Computed values

crystal & case & method & remark & result \\
\hline
dissociation of adsorbed COH into adsorbed CO and H on the Al/Ru-terminated RuAl(110) surface & - & harmonic transition-state theory on optB88-vdW//rev-vdW-DF2 & the same calculation in rev-vdW-DF2 missed its lab check on barriers & log10 of the forward rate constant in s⁻¹ (200 °C) 5.4; log10 of the forward rate constant in s⁻¹ (300 °C) 6.8; log10 of the forward rate constant in s⁻¹ (400 °C) 7.7; log10 of the backward rate constant in s⁻¹ (300 °C, per site at unit coverages) -4.7 \\
splitting of chemisorbed CH$_{3}$CCHC(CH$_{2}$)O into adsorbed CH$_{2}$CCHC(CH$_{2}$)O and a hydrogen adatom on Al-terminated NiAl(100) & - & harmonic transition-state theory on r2SCAN+rVV10//rev-vdW-DF2 & the same calculation in rev-vdW-DF2 missed its lab check on barriers & log10 of the forward rate constant in s⁻¹ (200 °C) 7.4; log10 of the forward rate constant in s⁻¹ (300 °C) 8.4; log10 of the forward rate constant in s⁻¹ (400 °C) 9.1; log10 of the backward rate constant in s⁻¹ (300 °C, per site at unit coverages) 2.9 \\
C54-TiSi$_{2}$(111) surface step SiH$_{3}$Cl(a) → SiH$_{3}$(a) + Cl(a) (Si-terminated, 1.7 C$_{6}$H$_{6}$/nm² preadsorbed) & 1.82 nm² cell & harmonic transition-state theory on rev-vdW-DF2 & this method missed its lab check on clean surfaces' barriers; a pose with a barely broken bond is lower; an adsorbed state may be short-lived; only an estimate, as no saddle converged & log10 of the forward rate constant in s⁻¹ (200 °C) 10.8; log10 of the forward rate constant in s⁻¹ (300 °C) 11.0; log10 of the forward rate constant in s⁻¹ (400 °C) 11.2 \\
reaction CoCp2* → Co(Cp)* + (Cp)* on Co/Si-terminated CoSi(100) precovered with 14.1 Si per nm² & 1.56 nm² cell & harmonic transition-state theory on optB88-vdW//rev-vdW-DF2 & the same calculation in rev-vdW-DF2 missed its lab check on clean surfaces' barriers; DFT didn't follow the whole path; may be too fast, as any rise to the separated fragments isn't counted & log10 of the forward rate constant in s⁻¹ (200 °C) 0.1; log10 of the forward rate constant in s⁻¹ (300 °C) 2.4; log10 of the forward rate constant in s⁻¹ (400 °C) 3.9; log10 of the reaction probability per collision from the gas (300 °C) -5.9 \\
the reaction CH2CH* → CH2* + CH* on Co/Si-terminated CoSi2(110) & - & harmonic transition-state theory on rev-vdW-DF2 & this method missed its lab check on barriers & log10 of the forward rate constant in s⁻¹ (200 °C) 1.1; log10 of the forward rate constant in s⁻¹ (300 °C) 3.1; log10 of the forward rate constant in s⁻¹ (400 °C) 4.6; log10 of the backward rate constant in s⁻¹ (300 °C, per site at unit coverages) 2.3 \\
Rh(hfac)(CO)$_{2}$* → Rh(CF$_{3}$C(O)CC(CF$_{3}$)O)(CO)$_{2}$* + H* on Rh(211) at 5.6 Al per nm² precoverage & 1.78 nm² cell, hfac: hexafluoroacetylacetonate & harmonic transition-state theory on optB88-vdW//rev-vdW-DF2 & the same calculation in rev-vdW-DF2 missed its lab check on clean surfaces' barriers; it may split as it lands; the barrier may be too low, as DFT didn't follow the whole path; may be too fast, as any rise to the separated fragments isn't counted & log10 of the forward rate constant in s⁻¹ (200 °C) -9.2; log10 of the forward rate constant in s⁻¹ (300 °C) -5.1; log10 of the forward rate constant in s⁻¹ (400 °C) -2.3 \\
bond cleavage in CH$_{3}$OH* yielding CH$_{2}$OH* and H* on the (10$\bar{1}$5) facet of Ru after preadsorption of 1.8 C5H4Et per nm² & 1.69 nm² cell & harmonic transition-state theory on RPBE//rev-vdW-DF2 & - & log10 of the forward rate constant in s⁻¹ (200 °C) 6.7; log10 of the forward rate constant in s⁻¹ (300 °C) 7.8; log10 of the forward rate constant in s⁻¹ (400 °C) 8.5; log10 of the backward rate constant in s⁻¹ (300 °C, per site at unit coverages) 3.8 \\
surface reaction cyclo[C(CF$_{3}$)CHC(CF$_{3}$)OSiHO](ads) → SiHOC(CF$_{3}$)(CHC(CF$_{3}$)(O))(ads) on Ir(111) & - & harmonic transition-state theory on r2SCAN+rVV10//rev-vdW-DF2 & the same calculation in rev-vdW-DF2 missed its lab check on barriers & log10 of the forward rate constant in s⁻¹ (200 °C) 5.1; log10 of the forward rate constant in s⁻¹ (300 °C) 6.4; log10 of the forward rate constant in s⁻¹ (400 °C) 7.4; log10 of the backward rate constant in s⁻¹ (300 °C) 10.4 \\